Calculated properties

## CaNiGaGe (space group Cmcm, no. 63)
r2SCAN, for the best-conducting or the mean polarisation results
remark: above a zero of ε1 at 2.49 eV that is too damped to count
energy of the lowest plasmon for the best-conducting or the mean polarisation: 13.48 eV

## lithium hexafluoroniobate (space group R-3, no. 148)
r2SCAN+D4 results
formation energy: -3.40 eV/atom

## NaBeBO3 (space group Cc)
r2SCAN, of the electrons alone, at long wavelengths results
birefringence: 0.060
refractive index: 1.489

## BiScBr6 (space group R-3, no. 148)
r2SCAN+rVV10 results
calculated band gap: 2.62 eV

## HgInAlS4 (space group I-4, no. 82)
r2SCAN with spin-orbit coupling results
linear coefficient of the valence edge's spin splitting in r2SCAN: 0.13 eV Å
valley splitting of the valence edge in r2SCAN: 0.000 meV

## ScNbNi2P16 (space group P312, no. 149)
DFT-r2SCAN results
share of sunlight that a flat surface absorbs: 46 %
plasmonic quality −ε1/ε2 at 633 nm: 0.00
reflectance at 633 nm: 46 %
transmittance of daylight through a film 10 nm thick: 28 %
contrast of the reflectance between polarisations at 633 nm: 2 points
ratio of the second-greatest to the greatest of the three principal plasma energies: 0.64

## LiYS2 (space group P-3m1, no. 164)
r2SCAN, averaged at 300 K results
mean hole mass: 0.80 mₑ

## Sc2SnC (space group P63/mmc)
DFT-r2SCAN results
resistivity at 300 K: 35.4 μΩ cm

## Sr2AlSbO6 (space group P4/mmm, no. 123)
DFT-r2SCAN results
electron effective mass: 0.38 m_e

## Li3LuF6 (space group R3, no. 146)
r2SCAN+rVV10 results
magnetic moment: 0.00 μB/atom

## Li2O (space group P63/mmc)
DFT-r2SCAN results
magnetic moment: 0.00 μB/atom

## Ba2CdTeO6 (space group Fm-3m)
DFT-r2SCAN results
volume: 14.7 Å³/atom

## LiReIr4Zn2 (space group P-6m2, no. 187)
DFT-PBE results
volume: 14.2 Å³/atom

## Mn4BeB4 (space group Immm, no. 71)
DFT-r2SCAN results
density: 5.89 g/cm³
energy above competing phases: 60 meV/atom
cohesive energy: 4.98 eV/atom
states at Fermi level: 0.40 per eV per atom

## BaPd (space group Cmcm, no. 63)
DFT-r2SCAN results
density: 6.61 g/cm³
energy above competing phases: 9 meV/atom
cohesive energy: 3.65 eV/atom
states at Fermi level: 0.14 per eV per atom

## CaAgP (space group P63/mmc, no. 194)
r2SCAN+rVV10 results
hole mass in the heaviest direction: 0.776 mₑ
holes' distance to the next band at their edge: 0.00 eV
limited density-of-states mass of the electrons: 1.62 mₑ

## YInGe2O7 (space group C2, no. 5)
DFT-r2SCAN results
electron effective mass: 0.37 m_e

## Rb2PdC2 (space group P-3m1, no. 164)
DFT-r2SCAN results
formation energy: -0.04 eV/atom

## WTc4 (space group I4/m, no. 87)
time-dependent LDA results
main peak of electron energy loss by TDDFT: 27.3 eV

## ThFe3Co2 (space group P6/mmm)
DFT-r2SCAN results
formation energy: -0.04 eV/atom

## Ba4Bi2O (space group I4/mmm, no. 139)
DFT-HSE06 results
calculated band gap: 1.05 eV

## Na3Y4Ir2I6 (space group Pm, no. 6)
r2SCAN+rVV10, from the Fermi surface results
mean plasma frequency: 1.99 eV

## NaTlBi2Se4 (space group R-3m, no. 166)
DFT-r2SCAN results
density: 6.99 g/cm³
energy above competing phases: 1 meV/atom
cohesive energy: 2.91 eV/atom

## Li8PbO6 (space group R-3)
DFT-r2SCAN results
hole mass in the heaviest direction: 5.16 mₑ
holes' distance to the next band at their edge: 0.19 eV
electrons' least distance to the next band, among the states near their edge: 4.59 eV
holes' least distance to the next band, among the states near their edge: 0.00 eV